DFT results

rVV10 predicts that GeTe2 in P-3m1 has a D(E) averaged from about 0.4 eV below to about 0.4 eV above EF of 0.664 states/eV per atom.